NiAgRh3 [Cm, monoclinic] by MACE-MPA-0 (machine-learned potential) (remark: without LO-TO splitting) => highest-frequency Γ mode without LO–TO splitting 196 cm⁻¹